Compound, Symmetry, Case, Method, Remark, Defect formation energy E^f for a mid-gap Fermi level [eV]
ilmenite-type TiSnO3, R-3, "Cl on O's site, in the growth that favours it most", r²SCAN+rVV10 with HSE06 band edges, further charges may be stable, 1.05
BaLu2O4, No. 62, "substitutional Cl impurity at the O site (Cl_O), 4c position, (x, y, z) = (0.29, 0.25, 0.85), growth chemical potentials minimizing the defect's E_form", r²SCAN with HSE06 band edges, further charges may be stable, 0.86
La4Zr3O12, No. 1, "substitutional Hf impurity at the La site (Hf_La), under growth conditions most conducive to the defect, on the 1a site at (0.56, 0.09, 0.26)", r²SCAN with HSE06 band edges, -, -0.97
ordered Hg0.5Cd0.5O, No. 166, "substitutional F impurity at the O site (F_O), chemical potentials set by the host's decomposition products", r²SCAN with HSE06 band edges, further charges may be stable, 0.46
α-NaFeO2-type SrHfN2, -, "substitutional Eu impurity at the Sr site (Eu_Sr), at the allowed chemical potentials that minimize its formation energy", r²SCAN with HSE06 band edges, -, -0.01
Bi2O2(SeO4), No. 68, "substitutional vanadium impurity at the Bi site, chemical potentials set by the host's decomposition products", r²SCAN with HSE06 band edges, -, 1.64
SrLaGaO4, No. 107, "substitutional Mg impurity at the Ga site (Mg_Ga), at the allowed chemical potentials that minimize its formation energy", r²SCAN with HSE06 band edges, -, -0.34
cubic Sc2O3, Ia-3, "interstitial Ta, in the growth that favours it most", r²SCAN with HSE06 band edges, -, 2.80
Ba4RhSbO8, Cmmm, "K on Ba's site, site 4j at 0 0.14 0.5, in the growth that favours it most", r²SCAN with HSE06 band edges, further charges may be stable, 0.79
LiHo3Ge2O8F2, No. 15, "substitutional Sb impurity at the Ge site (Sb_Ge), at the allowed chemical potentials that minimize its formation energy", r²SCAN with HSE06 band edges, -, 0.82
SrGa2Si2O8 feldspar, -, "substitutional Mg impurity at the Ga site (Mg_Ga), Wyckoff position 8f (0.13, 0.07, 0.88), at the chemical potential limit most favorable to the defect", r²SCAN with HSE06 band edges, further charges may be stable, 0.99
orthorhombic CaBi2Ta2O9, -, "substitutional Pb impurity at the Bi site (Pb_Bi), at the allowed chemical potentials that minimize its formation energy", r²SCAN with HSE06 band edges, -, 0.12